Simulation summary

ordered WS<sub>0.5</sub>Te<sub>1.5</sub> (Pmn2<sub>1</sub>, orthorhombic), Cl<sub>S</sub>, 1 out of 4; rev-vdW-DF2 (remark: doubtful: it includes the strain energy of another functional's geometry); substitution energy E<sub>sub</sub>: 1.5 eV